* TiNbVW (F-43m), -0.75% biaxial strain in the (001) plane: PET-OMAD-S (machine-learned potential) lowest optical phonon at the zone centre (negative if imaginary) 147.4 cm⁻¹
* LaIr₃Pt₂ (P6/mmm, hexagonal): PBEsol lowest optical phonon at the zone centre (negative if imaginary) 51.55 cm⁻¹
* CdZn3SeTe3 (Amm2): PBEsol lowest optical phonon at the zone centre (negative if imaginary) 37.62 cm⁻¹
* Zr₃TiC (Pm-3m, cubic): HSEsol+SOC lowest optical phonon at the zone centre (negative if imaginary) 129.1 cm⁻¹
* Y₃Cu₂ (Cmmm, orthorhombic): PBEsol lowest optical phonon at the zone centre (negative if imaginary) 86.04 cm⁻¹
* InAsO4 (Cmcm): WC lowest optical phonon at the zone centre (negative if imaginary) 71.79 cm⁻¹
* Zr₂PdAl₃ (R-3m, rhombohedral): HISS lowest optical phonon at the zone centre (negative if imaginary) 125.3 cm⁻¹
* Ag₂SnH₆ (Fm-3m, cubic): PET-OMat-S (machine-learned potential) lowest optical phonon at the zone centre (negative if imaginary) -923.8 cm⁻¹
* Nb₃Ni (Pm-3n, cubic): PBEsol lowest optical phonon at the zone centre (negative if imaginary) 118.2 cm⁻¹, electron-phonon coupling constant λ 0.959, electrons' mean free path at 300 K 1.606 nm
* Cd₃In₂GaP₃Se₃ (Cm, monoclinic), ε_biax = +1.6% in the (010) plane: PBEsol lowest optical phonon at the zone centre (negative if imaginary) 45.51 cm⁻¹
* GaAu₂Sb (R-3m, rhombohedral): PBEsol lowest optical phonon at the zone centre (negative if imaginary) 72.69 cm⁻¹
* Ba₂Sn₃O₈ (C2/m, monoclinic): PBEsol+D3 lowest optical phonon at the zone centre (negative if imaginary) 91.81 cm⁻¹
* NiAs-type scandium monotelluride (P6₃/mmc, hexagonal), [1-100] axis strained uniaxially by +1%: HSE06 lowest optical phonon at the zone centre (negative if imaginary) 120.9 cm⁻¹
* T′-phase lanthanum cuprate, ε_biax = +3% in the (110) plane: PBEsol lowest optical phonon at the zone centre (negative if imaginary) 101.0 cm⁻¹
* GaAl₄N₅ (R3m, rhombohedral): PBEsol lowest optical phonon at the zone centre (negative if imaginary) 108.2 cm⁻¹, mean electronic relative permittivity 4.840, mean lattice thermal conductivity at 300 K 126.4 W/(m K), lattice thermal conductivity across the c axis at 300 K 160.7 W/(m K), mean lattice thermal conductivity at 300 K with a single isotope of each element 130.7 W/(m K), long-wavelength refractive index (mean over directions) 2.200
* CsNaZnS₂ (C2/c, monoclinic): r²SCAN lowest optical phonon at the zone centre (negative if imaginary) 32.58 cm⁻¹, mean electronic relative permittivity 3.895, long-wavelength refractive index (mean over directions) 1.974